DFT results

With PBEsol, we obtain for Fr2GeO3(010) (space group Cmce, orthorhombic) an E_surf of 0.11 J m-2. With r2SCAN, we obtain for Sc2SiBSe(11-28) (space group P63/mmc, hexagonal) an E_surf of 1.18 J m-2. With r2SCAN, we obtain for CaSiN2(102) (space group I-42d, tetragonal) an E_surf of 1.90 J m-2. Calculations on La3Ge4Si2N11(001) (space group P4bm, tetragonal) with r2SCAN (remark: may be polar) yield an E_surf of 1.75 J m-2. With r2SCAN, we obtain for the (30-31) surface of RhSn (space group P6/mmm) an E_surf of 1.37 J m-2. With r2SCAN+rVV10, we obtain for LiCdBS3(11-1) (space group Cc, monoclinic) an E_surf of 0.58 J m-2. Calculations on the (112) surface of Li4CuAgSb2 (space group P-4m2) with r2SCAN+rVV10 yield an E_surf of 0.69 J m-2. With r2SCAN, we obtain for HfTiO(201) (space group Cmmm, orthorhombic) an E_surf of 1.74 J m-2. With r2SCAN, we obtain for Be2NiO3(201) (space group P42/mmc, tetragonal) (non-spin-polarized) (remark: may be polar) an E_surf of 1.77 J m-2. Calculations on MnCoSi3(110) (space group Pbcn, orthorhombic) (non-spin-polarized) with r2SCAN (remark: may be polar) yield an E_surf of 2.03 J m-2. Calculations on Mg3Rh4Al(01-18) (space group R-3m, rhombohedral) with r2SCAN yield an E_surf of 1.84 J m-2. With r2SCAN+U, we obtain for Tl4Ni3PdO14(0001) (space group R-3m, rhombohedral) (non-spin-polarized) (remark: may be polar) an E_surf of 1.23 J m-2. Calculations on BaCuAuO4(10-1) (space group C2/m, monoclinic) with r2SCAN+rVV10 yield an E_surf of 0.48 J m-2. With r2SCAN+rVV10, we obtain for Hf2RhIrBi2(101) (space group P-4m2, tetragonal) (remark: may be polar) an E_surf of 1.88 J m-2. With r2SCAN+rVV10, we obtain for MgMo3Te4I4(10-11) (space group R3m, rhombohedral) (remark: may be polar) an E_surf of 0.50 J m-2. Calculations on Ca3AlO(210) (space group Pm-3m, cubic) with r2SCAN yield an E_surf of 0.93 J m-2. With r2SCAN+rVV10, we obtain for the (110) surface of Tl3AsSe3 (space group P213) an E_surf of 0.33 J m-2. Calculations on Gd2SiB(001) (space group Amm2, orthorhombic) with r2SCAN yield an E_surf of 0.94 J m-2. With r2SCAN, we obtain for y-Y2Si2O7(011) an E_surf of 1.17 J m-2. Calculations on Ba4BiNSe(001) (space group I4mm, tetragonal) with r2SCAN yield an E_surf of 0.28 J m-2. Calculations on Y3InN(210) (space group Pm-3m, cubic) with r2SCAN yield an E_surf of 1.49 J m-2. Calculations on NaLiBeF4(001) (space group Pnma, orthorhombic) with r2SCAN yield an E_surf of 0.58 J m-2. With r2SCAN, we obtain for the (103) surface of HfZr2O (space group Pnna) an E_surf of 1.94 J m-2. With r2SCAN+rVV10, we obtain for CsAsTe(001) (space group P-421c, tetragonal) an E_surf of 0.21 J m-2. Calculations on the (010) surface of PbHfS3 (space group Pnma) with r2SCAN+rVV10 yield an E_surf of 0.64 J m-2. Calculations on Ca6Al4Sb7As(10-1) (space group Pm, monoclinic) with r2SCAN yield an E_surf of 0.63 J m-2. With r2SCAN, we obtain for the (001) surface of GeSi2O6 (space group P212121) an E_surf of 1.60 J m-2. Calculations on LiZr4S7(0001) (space group P-3m1, trigonal) with r2SCAN+rVV10 yield an E_surf of 0.17 J m-2. With r2SCAN, we obtain for MgP2(100) (space group Pna21, orthorhombic) an E_surf of 0.55 J m-2. With r2SCAN, we obtain for CaNi2O4(201) (space group P21/m, monoclinic) an E_surf of 0.87 J m-2. With r2SCAN+rVV10, we obtain for Bi2SF4(10-11) (space group R3m, rhombohedral) an E_surf of 0.50 J m-2. Calculations on Ca3SnI2(0001) (space group P-3m1, trigonal) with r2SCAN+rVV10 yield an E_surf of 0.13 J m-2.